initially bare W(110), after adsorbing 21.2 O per nm², removal of one surface atom as WO3(g), 0.85 nm² cell / r²SCAN+rVV10 (remark: not checked against measurements; a rebuilt layer, which a real surface needn't reach; an upper bound; this coverage is unstable against its neighbours, or a lower structure was missed) / energy required for removal at the least strongly held site found, any ligands being taken from the surface 5.93 eV
Ge, vacancy-Ga pair (VGe–GaGe), net spin moment: 0 μB for charge -1, 1 μB for charge -2 / HISS (remark: the spin is unsure) / ΔQ (-1/-2) 2.66 amu^½ Å / maximum atomic displacement between charge states -1 and -2 0.12 Å
Al<sub>3</sub>O<sub>3</sub>N in the amorphous state, reaction Al-O + H2O → Al-OH + H-O of one molecule with one Al-O bond, at one 1.74 Å bond picked for a low transition state, with the attacked Al bonded to 3 O and 1 N, and the leaving O to 3 Al at angles of 117° and 126° to the bond, at the transition state / r²SCAN+rVV10 (remark: a learned potential made the glass; other bonds change too; the attacked bond doesn't fully break) / net Bader charge of the aluminum atom under attack 2.48 e / AIM charge on the departing oxygen atom -1.60 e / QTAIM charge of the molecule's O atom -1.44 e / atoms-in-molecules (AIM) net charge of the transferred hydrogen 0.64 e
amorphous Al<sub>2</sub>O<sub>3</sub> with 7.2 OH groups/nm², N atom (in a molecule with no bond to the surface; bonded to H and 2 C; donating an H bond to O) of intact adsorbed pyrrole, adsorbate coverage of 0.90 per nm² / HSE06 ΔSCF on r²SCAN+rVV10 geometries (remark: one small patch, and a learned potential made the glass; the surface is metastable, as it has a lower form; a bond of the surface opens) / N 1s core-electron binding energy (CEBE) from the adsorbate-free substrate's vacuum level on a scale anchored to one measured line 404.84 eV
InGaZnO<sub>4</sub> in the amorphous state, Zn atom (neighbours O at 1.97, 2.06, 2.07, 2.15 and 2.30 Å; H at 2.00 Å; nearest metal Zn at 2.73 Å; 2.0 Å from the defect) at interstitial H (charge 0; as H on metal; nearest metals Zn at 1.7 Å, Zn at 2.0 Å, Ga at 2.7 Å, Zn at 2.9 Å and In at 3.2 Å) / r2SCAN (remark: a learned potential made the glass; this form is never the stable one in HSE06) / s-orbital spin population in the atom's PAW sphere -0.004 electrons / spin-up minus spin-down p occupancy of the atom's PAW sphere 0.002 electrons / d component of the site-projected spin magnetisation (PAW sphere) 0.025 electrons
the reaction MoOI* → MoO* + I* on Mo(110) / harmonic transition-state theory on RPBE//rev-vdW-DF2 / base-10 logarithm of the forward reaction rate constant in s⁻¹ at 200 °C 9.4 / base-10 logarithm of the forward reaction rate constant in s⁻¹ at 300 °C 10.0 / base-10 logarithm of the forward reaction rate constant in s⁻¹ at 400 °C 10.3 / log10 of the reverse rate coefficient in s⁻¹ per surface site at 300 °C, for unit coverages of the reacting species 11.8
amorphous HfO2 with 6.7 OH per nm², reaction O-H* + MoOF4 → O-MoOF3* + HF, 1.19 nm² cell, gas at 10 Pa / transition-state theory on r²SCAN+rVV10 (remark: this method missed its lab check on sticking probabilities; one patch of a glass that a learned potential made; the products lie above the transition state; the saddle covers only part of the step) / base-10 logarithm of the reactive sticking coefficient, 250 °C 0.0
V_N near the Si<sub>3</sub>N<sub>4</sub>/Si(001) interface, 3.7 Å into the amorphous Si3N4 from interface 1, total charge +1, reaction: the N vacancy + H2 → 2 H on its cations / r2SCAN (remark: one path at one site in one model; a route with other bond changes is lower; not checked against measurements) / activation energy of the forward reaction 1.85 eV / reverse barrier 2.65 eV
Si-N bond breaking by aqueous N(CH<sub>3</sub>)<sub>4</sub>⁺/OH⁻ etchant in the Si nitride model cluster Si(NH<sub>2</sub>)<sub>2</sub>(OH)-NHSiH<sub>3</sub>, 3 additional explicit water molecules, 1 M preassociated etchant, associative pathway / B3LYP-D4/C-PCM (remark: this method missed its lab check; ωB97M-V's Si-N barriers are far below those from measured etch rates) / Gibbs free energy increase at 25 °C between the two points that define the ωB97M-V barrier 77.7 kJ/mol
the Σ9 (11 11 -1)/(-1-11)[1-10] asymmetric tilt grain boundary in fcc Al / LAK + Landauer transport (remark: the same calculation in r2SCAN missed its lab check) / AR 0.444 fΩ m² / mean reflection coefficient for electrons arriving from the (11 11 -1) grain 36.9 % / mean reflection coefficient for electrons arriving from the (-1-11) grain 38.3 % / ballistic Landauer conductance per unit area 0.8464 ×10¹⁵ S/m²
Rh(Me-amd)(CO)2 adsorbed on Al/Rh-terminated RhAl(110), Me-amd: N,N'-dimethylacetamidinate / detailed balance with unit sticking on optB88-vdW//rev-vdW-DF2 (remark: the same calculation in rev-vdW-DF2 missed its lab check on binding energies) / desorption rate constant at 200 °C, log10(k/s⁻¹) -11.8 / desorption rate constant at 300 °C, log10(k/s⁻¹) -6.2 / desorption rate constant at 400 °C, log10(k/s⁻¹) -2.4
amorphous indium gallium zinc oxide with an atomic ratio of In:Ga:Zn = 1:1:2, O atom (bonded to 2 Ga and 1 Zn; 3.72 Å from the defect) (the lower in shift of 2 such) at interstitial H (charge +1; as a hydroxyl; nearest metals Zn at 2.4 Å, Zn at 2.6 Å, Zn at 2.9 Å, In at 2.9 Å and In at 3.4 Å) / r2SCAN (remark: not checked against measurements; a learned potential made the glass; without the cell's charged background, about 0.2 eV higher per unit of positive charge; with the core hole its sign may differ) / O 1s BE shift (initial state only) vs. mean O BE of the defect-free film -0.18 eV / initial-state O 1s core-level shift (CLS) from the same atom's binding energy in the pristine structure 0.18 eV